Simulation summary

With r2SCAN+D3(BJ), we obtain for a sheet of vanadium(IV) telluride (VTe2) (space group R3m, #160) (2 layers) a cleavage energy Ecl of 0.42 J/m^2.

With r2SCAN+D3(BJ), we obtain for a sheet of Sc4C2F3 (space group P-3m1, #164) (1 layer) a cleavage energy Ecl of 0.37 J/m^2.

With rVV10, we obtain for a sheet of In2Sb2Se3Te3 (space group C2/m, #12) (2 layers) (remark: doubtful: the cells may differ in a second way, such as a distortion that only some of them made, so their differences needn't come from the stated change) a cleavage energy Ecl of 0.34 J/m^2.

With rVV10, we obtain for a sheet of Hf3Ti2Se8Te2 (space group Cm, #8) (1 layer) a cleavage energy Ecl of 0.39 J/m^2.

Calculations on a sheet of TaMoReSe6 (space group Cm, #8) (2 layers) with rVV10 yield a cleavage energy Ecl of 0.48 J/m^2.

With r2SCAN+D3(BJ), we obtain for a sheet of nickel(IV) oxide (NiO2) (space group P63mc, #186) (4 layers) a cleavage energy Ecl of 0.38 J/m^2.

With rVV10, we obtain for a sheet of ScClI2 (space group C2/m, #12) (1 layer) a cleavage energy Ecl of 0.21 J/m^2.

Calculations on a sheet of Li2TeI6 (space group R-3, #148) (2 layers) with rVV10 yield a cleavage energy Ecl of 0.29 J/m^2.

With r2SCAN+rVV10, we obtain for a sheet of BiTe2Br4 (space group P-1, #2) (2 layers) a cleavage energy Ecl of 0.30 J/m^2.

With rVV10, we obtain for a sheet of CaOBr (space group C2/m, #12) (3 layers) a cleavage energy Ecl of 0.25 J/m^2.

Calculations on a sheet of Na2ZrCl6 (space group R-3) (4 layers) with r2SCAN+D3(BJ)-ATM yield a cleavage energy Ecl of 0.16 J/m^2.

With rVV10, we obtain for a sheet of ScBi2SbSe6 (space group Cm, #8) (1 layer) a cleavage energy Ecl of 0.39 J/m^2.

Calculations on a sheet of InGaSTe (space group R3m, #160) (3 layers) with r2SCAN+D3(BJ) yield a cleavage energy Ecl of 0.32 J/m^2.

With rVV10, we obtain for a sheet of nickel monoselenide (NiSe) (space group P-3m1, #164) (1 layer) a cleavage energy Ecl of 0.46 J/m^2.

Calculations on a sheet of Bi2In3SbTe9 (space group Cm) (2 layers) with rVV10 yield a cleavage energy Ecl of 0.43 J/m^2.

Calculations on a sheet of In2Ga4Te5Se (space group Cm, #8) (1 layer) with rVV10 yield a cleavage energy Ecl of 0.33 J/m^2.

With PET-OMAD-S+D3(BJ) (machine-learned potential), we obtain for a sheet of SbTeCl (space group P3m1, #156) (1 layer) a cleavage energy Ecl of 0.46 J/m^2.

With rVV10, we obtain for a sheet of Cu2MoSe4 (space group I-42m, #121) (4 layers) a cleavage energy Ecl of 0.44 J/m^2.

Calculations on a sheet of LaH2I (space group P-3m1, #164) (1 layer) with PBEsol+D3 yield a cleavage energy Ecl of 0.36 J/m^2.

With rVV10, we obtain for a sheet of TiSnPtS6 (space group Cm, #8) (2 layers) a cleavage energy Ecl of 0.43 J/m^2.

Calculations on a sheet of hafnium(IV) sulfide (HfS2) (space group R-3m, #166) (2 layers) with PET-OMat-S+D3(BJ) (machine-learned potential) yield a cleavage energy Ecl of 0.42 J/m^2.

Calculations on a sheet of Hf2TaSe6 (space group C2/m) (2 layers) with rVV10 yield a cleavage energy Ecl of 0.40 J/m^2.

Calculations on a sheet of In5GaTeSe5 (space group Cm, #8) (1 layer) with r2SCAN+D3(BJ) yield a cleavage energy Ecl of 0.25 J/m^2.

With BEEF-vdW, we obtain for a sheet of ditin trisulfide (Sn2S3) (space group P21/m, #11) (2 layers) a cleavage energy Ecl of 0.23 J/m^2.